## Fe2Co2Ge (iron cobalt germanide) (#166)
r²SCAN results
bulk modulus: 200 GPa

## SrCd11Zn4Se16 (strontium cadmium zinc selenide) (#121)
r2SCAN+rVV10 results
bulk modulus: 55 GPa

## Ba3Fe2WO9 (barium iron tungsten oxide) (#186)
r²SCAN results
bulk modulus: 128 GPa

## Sc11Nb3O24 (P1)
r²SCAN results
bulk modulus: 182 GPa

## Sc3GaN (Pm-3m)
r²SCAN results
bulk modulus: 119 GPa

## Rb4AuO4 (I4/m)
r²SCAN results
bulk modulus: 27 GPa

## Gd2NiPtO6 (gadolinium nickel platinum oxide) (#14)
r²SCAN results
bulk modulus: 190 GPa

## HgSnAs2 (P-4m2)
r2SCAN+rVV10 results
bulk modulus: 57 GPa

## Hf4Sn2CN (#164)
r²SCAN results
bulk modulus: 155 GPa

## SrAg8Ga4 (I4/mmm)
r2SCAN+rVV10 results
bulk modulus: 90 GPa

## PtSnSi (platinum tin silicide) (#166)
r²SCAN results
bulk modulus: 87 GPa

## RuAl2 intermetallic (#139)
r²SCAN results
bulk modulus: 185 GPa

## YMg6Zr (P4/mmm)
r2SCAN+rVV10 results
bulk modulus: 49 GPa

## Nb2CrB2 (niobium chromium boride) (#127)
GGA-PBEsol results
bulk modulus: 279 GPa

## GeSb4S8 (#216)
r2SCAN+rVV10 results
bulk modulus: 42 GPa

## Ca4ZnO5 (calcium zinc oxide) (#79)
r²SCAN results
bulk modulus: 117 GPa

## Mg4Zr intermetallic (#139)
r²SCAN results
bulk modulus: 50 GPa

## Sr2MnAs2 (Cmc21)
r2SCAN+rVV10 results
bulk modulus: 47 GPa

## parakeldyshite (Na2ZrSi2O7)
r²SCAN results
bulk modulus: 59 GPa

## ZnGaAsS (R3m)
r²SCAN results
bulk modulus: 74 GPa

## beta-bismuth(III) fluoride
r²SCAN results
bulk modulus: 62 GPa

## SrAg5 intermetallic (#191)
r2SCAN+rVV10 results
bulk modulus: 76 GPa

## MgPdAl intermetallic (#194)
r²SCAN results
bulk modulus: 103 GPa

## Hg4CdSe5 (mercury cadmium selenide) (#119)
DFT-LDA results
bulk modulus: 58 GPa

## Ni2Co(PO4)2 (#4)
r2SCAN+U results
bulk modulus: 109 GPa

## PaZr2 intermetallic (#187)
r2SCAN+rVV10 results
bulk modulus: 94 GPa

## Y2TeSe2 (Pnma)
r2SCAN+rVV10 results
bulk modulus: 64 GPa

## KCu2S3 (potassium copper sulfide) (#63)
r²SCAN results
bulk modulus: 33 GPa

## Heusler Pd2HfAl (Fm-3m)
r²SCAN results
bulk modulus: 169 GPa

## Na2ZnS2 (sodium zinc sulfide) (#72)
r²SCAN results
bulk modulus: 36 GPa

## Hf2Ta3Si4 (hafnium tantalum silicide) (#62)
r²SCAN results
bulk modulus: 195 GPa

## La3PtSi3 (lanthanum platinum silicide) (#44)
r2SCAN+rVV10 results
bulk modulus: 77 GPa